Calculated properties

We ran HSE12s on a (010) film of SrNiF4 (about 7 Å thick (on the ordered crystal's own axes), with Cl for the outermost F) and found that its maximum site-projected spin moment is 1.800 μB.
We ran GGA-PBEsol on Pb$_{13}$SbSn$_2$S$_{16}$ (space group P1, triclinic) (remark: doubtful) and found that its maximum site-projected spin moment is 0.016 μB.
When Gd$_2$SnS$_5$ (space group Pbam, orthorhombic) is calculated with r²SCAN, the maximum site-projected spin moment is 7.002 μB.
When the Cr$_2$TeO$_6$(001) surface (space group P4$_2$/mnm, tetragonal) (slab thickness = 9.1 Å) is calculated with r2SCAN+rVV10, the maximum site-projected spin moment is 2.543 μB.